First-principles data

Crystal	Space group	Method	Result
CrAgAl2	P4/mmm, no. 123	r²SCAN	resistivity–mean free path product along the worst axis 19.9 ×10⁻¹⁶ Ω m²
Sc3RuCu2	Cmmm, no. 65	r²SCAN	resistivity–mean free path product along the worst axis 13.1 ×10⁻¹⁶ Ω m²
Zr6CuAl	I4/mmm	r²SCAN	resistivity–mean free path product along the worst axis 26.9 ×10⁻¹⁶ Ω m²
HfZr5Pd6	C2/m, no. 12	r²SCAN	resistivity–mean free path product along the worst axis 28.3 ×10⁻¹⁶ Ω m²; degree of transport spin polarisation -1 %
YZr2Zn	P4mm, no. 99	r²SCAN	resistivity–mean free path product along the worst axis 40.4 ×10⁻¹⁶ Ω m²; degree of transport spin polarisation 14 %
Ba6NiRh	R-3, no. 148	r²SCAN	resistivity–mean free path product along the worst axis 61.3 ×10⁻¹⁶ Ω m²; degree of transport spin polarisation 13 %
ScMgZn17	R3m, no. 160	r²SCAN	resistivity–mean free path product along the worst axis 19.4 ×10⁻¹⁶ Ω m²
BaAu6In4	P-6, no. 174	r²SCAN	resistivity–mean free path product along the worst axis 17.4 ×10⁻¹⁶ Ω m²
TiSn2V2S6	C2/m	r²SCAN	resistivity–mean free path product along the worst axis 188 ×10⁻¹⁶ Ω m²
VRuAu	P4/nmm, no. 129	r²SCAN	resistivity–mean free path product along the worst axis 24.5 ×10⁻¹⁶ Ω m²
SrCu4Ga6	P-6m2, no. 187	r²SCAN	resistivity–mean free path product along the worst axis 19.5 ×10⁻¹⁶ Ω m²
KBaHg4	Imm2, no. 44	r²SCAN	resistivity–mean free path product along the worst axis 24.3 ×10⁻¹⁶ Ω m²
LaYInSn	Amm2	r²SCAN	resistivity–mean free path product along the worst axis 52.6 ×10⁻¹⁶ Ω m²; degree of transport spin polarisation 35 %
Sr2ZnGa4Al3	P-4m2, no. 115	r²SCAN	resistivity–mean free path product along the worst axis 63.1 ×10⁻¹⁶ Ω m²
Ag3Al	I4/mmm	r²SCAN	resistivity–mean free path product along the worst axis 8.78 ×10⁻¹⁶ Ω m²
Sc4SbTe4	C2/m, no. 12	r2SCAN+rVV10	resistivity–mean free path product along the worst axis 45.7 ×10⁻¹⁶ Ω m²
ScHf3Si4	Pm, no. 6	r²SCAN	resistivity–mean free path product along the worst axis 29.0 ×10⁻¹⁶ Ω m²
Zr5Ti	Amm2, no. 38	r²SCAN	resistivity–mean free path product along the worst axis 25.3 ×10⁻¹⁶ Ω m²
HoNiAl4	Cmcm	r²SCAN	resistivity–mean free path product along the worst axis 33.6 ×10⁻¹⁶ Ω m²
Mg2Pd7Sb2	Imm2, no. 44	r²SCAN	resistivity–mean free path product along the worst axis 20.6 ×10⁻¹⁶ Ω m²
MgZrSb	I4/mmm, no. 139	r²SCAN	resistivity–mean free path product along the worst axis 161 ×10⁻¹⁶ Ω m²
Tl2GaCrO6	C2/m	r²SCAN	resistivity–mean free path product along the worst axis 851 ×10⁻¹⁶ Ω m²
BaAu3Sn	I4mm	r²SCAN	resistivity–mean free path product along the worst axis 25.1 ×10⁻¹⁶ Ω m²
LaAuZn2Al	Imm2, no. 44	r²SCAN	resistivity–mean free path product along the worst axis 20.2 ×10⁻¹⁶ Ω m²